r2SCAN predicts that defect chalcopyrite CdGa$_{2}$Te$_{4}$ (101) has a specific surface energy of 0.36 J/m². r2SCAN gives rhombohedral Al$_{2}$Li$_{6}$Mg (R-3m, #166) a signed spin polarisation of the current (majority +, minority −) of 0.00 %, a minimum plasma frequency over all directions of 4.29 eV, a largest plasma energy ħω_p along any direction of 5.35 eV, an electron mean free path–resistivity product λρ_0 of 16.9 10⁻¹⁶ Ω m², a resistivity–mean free path product along the most favorable axis of 13.2 10⁻¹⁶ Ω m² and a ρλ figure of merit along the least favorable axis of 19.7 10⁻¹⁶ Ω m². PBEsol gives orthorhombic B$_{2}$CoTa (Pnma, #62) a calculated band gap of 0.00 eV. r2SCAN gives orthorhombic B$_{4}$MoY (211) (Pbam, #55) a WF of 4.01 eV.